Formula; Space group; System; Theory; Remark; Result
Sr3TaGa2O9; #164; neutral missing Sr atom (v_{Sr}) (site 1 of 2), 30-atom cell; MS1; -; D(E) averaged from about 0.4 eV below to about 0.4 eV above EF 0.604 states/eV per atom
Mo5CuAl2; #115; neutral missing Mo atom (v_{Mo}) (next to 4 Al, 2 Cu and 8 Mo), 32-atom cell; GGA-PBEsol; -; D(E) averaged from about 0.4 eV below to about 0.4 eV above EF 0.641 states/eV per atom
ZrNbRu2; #225; neutral Ru on the Nb site (Ru_{Nb}), 32-atom cell; r²SCAN; -; D(E) averaged from about 0.4 eV below to about 0.4 eV above EF 0.745 states/eV per atom
Zr6B2CS3; #2; neutral H interstitial (H_{i}), 36-atom cell; HSE; -; D(E) averaged from about 0.4 eV below to about 0.4 eV above EF 0.259 states/eV per atom
hexagonal GaTe; #194; Bi substituting for Ga (Bi_{Ga}), 1 in 16; DFT-LDA; -; D(E) averaged from about 0.4 eV below to about 0.4 eV above EF 0.069 states/eV per atom
Ti4Ru5Si; #123; neutral Ti on the Ru site (Ti_{Ru}) (site 1 of 3), 40-atom cell; r²SCAN; -; D(E) averaged from about 0.4 eV below to about 0.4 eV above EF 0.353 states/eV per atom
HfNi12Al3; P4/mmm; -; r²SCAN; -; "D(E) averaged from about 0.4 eV below to about 0.4 eV above EF 0.573 states/eV per atom; DOS spin polarization near EF -46.11 %; highest spin magnetic moment among all atomic sites 0.360 μB"
BaCaZnIn; #216; neutral H interstitial (H_{i}), 32-atom cell; optB88-vdW; -; D(E) averaged from about 0.4 eV below to about 0.4 eV above EF 0.699 states/eV per atom
ScPd14Ag; P4/mmm; neutral Pd vacancy (site 1 of 5), 32-atom cell; HSE; -; D(E) averaged from about 0.4 eV below to about 0.4 eV above EF 0.782 states/eV per atom
Au3Cu; Pm-3m; Cd substituting for Au, 1 in 24; HSE; -; D(E) averaged from about 0.4 eV below to about 0.4 eV above EF 0.249 states/eV per atom
BaRhPtIn2; #129; neutral missing Pt atom (v_{Pt}), 30-atom cell; DFT-LDA; -; D(E) averaged from about 0.4 eV below to about 0.4 eV above EF 0.522 states/eV per atom
AuSnSb; R3; Pt substituting for Au (site 1 of 3), 1 in 12; GGA-PBEsol; -; D(E) averaged from about 0.4 eV below to about 0.4 eV above EF 0.483 states/eV per atom
FrCrN2; #227; -; r²SCAN; -; D(E) averaged from about 0.4 eV below to about 0.4 eV above EF 0.404 states/eV per atom
CuMnSeTe; #8; neutral missing Se atom (v_{Se}), 32-atom cell; GGA-PBEsol; -; "D(E) averaged from about 0.4 eV below to about 0.4 eV above EF 0.546 states/eV per atom; DOS spin polarization near EF 0.84 %; net spin magnetization integrated over the cell 0.551 μB; highest spin magnetic moment among all atomic sites 4.136 μB"
PdAuAg6; #187; -; HSE; -; D(E) averaged from about 0.4 eV below to about 0.4 eV above EF 0.217 states/eV per atom
HfTi2VN4; #99; Sn substituting for Ti (Sn_{Ti}) (site 1 of 2), 1 in 8; MS-B86bl; doubtful: the cells may be in different spin or electronic states, so their differences needn't come from the stated change; D(E) averaged from about 0.4 eV below to about 0.4 eV above EF 0.412 states/eV per atom
CaTi2Ir3; #123; neutral native Ca interstitial (Ca_{i}), 54-atom cell; rMS-RPBEl; doubtful; D(E) averaged from about 0.4 eV below to about 0.4 eV above EF 0.498 states/eV per atom
paramontroseite VO2; -; La substituting for vanadium (La_{V}), 1 in 8; HSE; doubtful: the cell isn't fully relaxed; "D(E) averaged from about 0.4 eV below to about 0.4 eV above EF 0.001 states/eV per atom; net spin magnetization integrated over the cell 6 μB; highest spin magnetic moment among all atomic sites 1.627 μB"
Sc5Ni; P-1; -; OFR2; -; D(E) averaged from about 0.4 eV below to about 0.4 eV above EF 1.327 states/eV per atom
Nb2C; #164; Ag substituting for Nb (Ag_{Nb}), 1 in 18; r²SCAN; -; D(E) averaged from about 0.4 eV below to about 0.4 eV above EF 0.393 states/eV per atom
ordered Hf0.25Zr0.75P; #156; -; GGA-PBEsol; -; D(E) averaged from about 0.4 eV below to about 0.4 eV above EF 0.283 states/eV per atom
HfTiS2Se2; #12; -; r2SCAN+D3(BJ); -; D(E) averaged from about 0.4 eV below to about 0.4 eV above EF 0.287 states/eV per atom
Ir2Al3; #164; neutral native Al interstitial (Al_{i}), 45-atom cell; LAK; -; D(E) averaged from about 0.4 eV below to about 0.4 eV above EF 0.442 states/eV per atom
Y2VIr3; #166; neutral missing Ir atom (Va_{Ir}), 24-atom cell; GGA-PBEsol; -; D(E) averaged from about 0.4 eV below to about 0.4 eV above EF 0.650 states/eV per atom
Au3In4Bi3; P3m1; -; GGA-PBEsol; -; D(E) averaged from about 0.4 eV below to about 0.4 eV above EF 0.410 states/eV per atom
rock-salt HfC; #225; -; GGA-PBEsol; -; D(E) averaged from about 0.4 eV below to about 0.4 eV above EF 0.152 states/eV per atom
ε-Fe; -; Ag at a substitutional site (Ag_{Fe}), 1 in 36; GGA-PBEsol; doubtful: it relaxed to a cell whose proportions differ from the given one's by over 8%; "D(E) averaged from about 0.4 eV below to about 0.4 eV above EF 1.212 states/eV per atom; DOS spin polarization near EF 1.62 %; net spin magnetization integrated over the cell 2.289 μB; highest spin magnetic moment among all atomic sites 1.059 μB"
Ti6CN2; P42/mnm; -; GGA-PBEsol; -; D(E) averaged from about 0.4 eV below to about 0.4 eV above EF 0.549 states/eV per atom
Hf2Si; #140; Pb substituting for Hf (Pb_{Hf}), 1 in 16; r2SCAN+SOC; -; D(E) averaged from about 0.4 eV below to about 0.4 eV above EF 0.433 states/eV per atom
Mn3IrPt11Ga; P4mm; -; r²SCAN; -; "D(E) averaged from about 0.4 eV below to about 0.4 eV above EF 0.651 states/eV per atom; DOS spin polarization near EF 17.69 %; highest spin magnetic moment among all atomic sites 4.122 μB"
B2 PdCu; -; -; vdW-DF2; -; D(E) averaged from about 0.4 eV below to about 0.4 eV above EF 1.127 states/eV per atom
Zr2TaWC4; #10; -; r²SCAN; -; D(E) averaged from about 0.4 eV below to about 0.4 eV above EF 0.290 states/eV per atom